With r2SCAN+D3(BJ)-ATM, we obtain for a two-dimensional (2D) nanosheet of AsNbO<sub>4</sub> (P-1, No. 2) (1L nanosheet) a hole eff. mass (directional harmonic avg.) of 1.934 m₀.
Calculations on MoReSn<sub>2</sub>S<sub>8</sub> (P-6m2, No. 187) with r2SCAN+rVV10 yield a formation energy of -0.43 eV per atom.